We ran r²SCAN on ScNb2C3 (space group P-3m1) and found that its incompressibility is 258 GPa.